{"formula": "RhSnTi (111) surface", "sg": "F-43m", "case": "slab: large", "xc": "r2SCAN", "ΔE_F* (r2SCAN) [eV]": -2.434}
{"formula": "Ca3P2", "sg": "C2/m", "xc": "r2SCAN+rVV10", "ΔEf [eV atom⁻¹]": -1.3, "measured": "Ca3P2 (phase not stated): formation enthalpy = -120.5 kcal/mol, or -1.045 eV/atom"}